InBiBa2Te5 in Cmc21, orthorhombic / r²SCAN+rVV10 / bulk modulus B0 33 GPa
YRuO3 in Pnma / a study of an altermagnet's splitting in HSE06 (with r²SCAN's k-mesh correction) (remark: from a coarse k-mesh) / HSE06 mean altermagnetic band splitting 0.022 eV
FeCl2 in C2/m / PBEsol+U (remark: relaxed again into space group R-3m; without LO-TO splitting) / highest-frequency Γ mode without LO–TO splitting 267 1/cm
CaNaN4 in I41/amd, tetragonal / r²SCAN+rVV10 / computed energy gap 0.0 eV